Computed values

crystal, symmetry, theory, result
Y3Sc3CuTe2, #189, r2SCAN, interband ε2 at 0.5 eV 44; interband ε2 at 0.75 eV 30; interband ε2 at 1 eV 18; interband ε2 at 1.25 eV 21; interband ε2 at 1.5 eV 17; interband ε2 at 2 eV 13
ScCu2Au, #139, r2SCAN, interband ε2 at 0.5 eV 26; interband ε2 at 0.75 eV 25; interband ε2 at 1 eV 19; interband ε2 at 1.25 eV 21; interband ε2 at 1.5 eV 20; interband ε2 at 2 eV 12
BaSrPd2, #26, r2SCAN, interband ε2 at 3 eV 9.8; interband ε2 at 5 eV 3.9
TiTaGe2As2, #99, r2SCAN, interband ε2 at 0.5 eV 26; interband ε2 at 0.75 eV 19; interband ε2 at 1 eV 17; interband ε2 at 1.25 eV 16; interband ε2 at 1.5 eV 14; interband ε2 at 2 eV 17
Sr2CuAu4Al3, #115, r2SCAN, interband ε2 at 3 eV 6.0; interband ε2 at 5 eV 5.3
YMgAg, #62, r2SCAN, interband ε2 at 0.5 eV 76; interband ε2 at 0.75 eV 62; interband ε2 at 1 eV 54; interband ε2 at 1.25 eV 41; interband ε2 at 1.5 eV 22; interband ε2 at 2 eV 11
FeBe4Al, #216, r2SCAN, interband ε2 at 3 eV 15; interband ε2 at 5 eV 15
Sr3Pd4Zn4, #217, r2SCAN, interband ε2 at 3 eV 8.0; interband ε2 at 5 eV 3.9
Rh5CuZn6, Immm, r2SCAN, interband ε2 at 0.5 eV 50; interband ε2 at 0.75 eV 26; interband ε2 at 1 eV 19; interband ε2 at 1.25 eV 18; interband ε2 at 1.5 eV 19; interband ε2 at 2 eV 20
PtSnTe4, #10, r2SCAN+rVV10, interband ε2 at 0.5 eV 12; interband ε2 at 0.75 eV 22; interband ε2 at 1 eV 39; interband ε2 at 1.25 eV 31; interband ε2 at 1.5 eV 34; interband ε2 at 2 eV 30
BaMg3Au, Pm-3m, r2SCAN, interband ε2 at 0.5 eV 18; interband ε2 at 0.75 eV 18; interband ε2 at 1 eV 21; interband ε2 at 1.25 eV 26; interband ε2 at 1.5 eV 23; interband ε2 at 2 eV 18
Mg8NiCu2, #12, r2SCAN, interband ε2 at 3 eV 6.7; interband ε2 at 5 eV 1.9
La3Rh2Au4, #12, r2SCAN, interband ε2 at 0.5 eV 47; interband ε2 at 0.75 eV 41; interband ε2 at 1 eV 27; interband ε2 at 1.25 eV 26; interband ε2 at 1.5 eV 23; interband ε2 at 2 eV 18
Ge2AsTe3, Immm, r2SCAN+rVV10, interband ε2 at 0.5 eV 63; interband ε2 at 0.75 eV 99; interband ε2 at 1 eV 147; interband ε2 at 1.25 eV 83; interband ε2 at 1.5 eV 54; interband ε2 at 2 eV 25
Mg4PtCu2, R-3m, r2SCAN, interband ε2 at 0.5 eV 39; interband ε2 at 0.75 eV 42; interband ε2 at 1 eV 32; interband ε2 at 1.25 eV 28; interband ε2 at 1.5 eV 25; interband ε2 at 2 eV 19
Zr6As2S, #12, r2SCAN, interband ε2 at 3 eV 12; interband ε2 at 5 eV 9.6